DFT results

[harmonic transition-state theory on optB88-vdW//rev-vdW-DF2] SiHCl* → SiCl* + H* on Mo(111) (remark: the same calculation in rev-vdW-DF2 missed its lab check on barriers; only an estimate, as no saddle converged; a reactant or product has no intact minimum): log10 of the reverse reaction rate per site in s⁻¹ at unit coverages and 300 °C = 5.7
[PBE0-D3(BJ)/SMD//B3LYP-D4 with no outer waters] the aqueous equilibrium [As(OH)3] + H3PO4 ⇌ [As(H2PO4)(OH)2] + H2O, ligand, in any protonation state: phosphate (remark: not checked against measurements, and ωB97M-V/SMD's mean absolute error on binding constants is 8.1 log units): logarithm of the equilibrium constant (log_10 K) at 25 °C = 0.3
[ωB97M-V//ωB97X-D3(BJ)] gaseous W(NH3), name: amminetungsten: cation energy change on optimisation from the neutral molecule's geometry = -0.02 eV
[r²SCAN] Si-doped polar orthorhombic (Pca2_1) Hf0.5Zr0.5O2 with Si on 6.25% of the cation sites and uncompensated vacancies on 3.12% of the O sites, zero stress, single Hf15Zr15Si2O62 SQS, homogeneous polarization switching via Pbcm, O ions crossing the cation planes (remark: the same calculation in r2SCAN+rVV10 missed its lab check; the polar phase is strongly distorted; real films switch at far lower fields): intrinsic coercive field for forward switching, from the steepest slope of the energy path = 32.0 MV/cm, intrinsic coercive field from max. dE/dP along the path, backward switching = 19.9 MV/cm
[PBEsol] Si(001)-(2×1) slab with the remaining surface sites passivated by hydrogen, band of the Si-H stretch of SiH bonded to three Si (2 modes per cell) at the reacting site after the step Cl* + H* → HCl(g) (with one atom from each of two neighbouring top atoms that aren't dimerised (SiH-Cl and SiH-H); each site atom also has an outer H), cell covering 2.4 square nanometres (remark: not checked against measurements; the product may have lower forms): infrared intensity per cell for polarization perpendicular to the surface = 27 km/mol
[r²SCAN + T-matrix and Boltzmann transport] ZnInGaO4 in R3m, Zr on Ga's site, ordered model, charge +1, no free-carrier scattering, 1e20 defects/cm³, averaged over directions (remark: this method missed its lab check on dopants that give free carriers; the real, disordered material conducts heat much less well): κ_lat at room temperature with the defects modeled as pure mass disorder = 24.6 W/m-K
[DD-RSH-CAM] rhombohedral yttrium oxide fluoride in No. 166, interstitial ruthenium (remark: a lower state may be missing; this method missed its lab check): lowest stable charge state = -2 e
[r²SCAN ΔSCF on r²SCAN+rVV10 geometries] clean monoclinic ZrO2(-111) slab, B atom (in B2H6; bonded to 3 H, and to O of the surface) of reacted B2H6 (rearranged), 0.75 nm⁻² coverage (remark: its lab check passed, but had no case like this; other products may be lower): BE(B 1s) relative to E_vac of the surface prior to adsorption (single-line experimental calibration) = 195.44 eV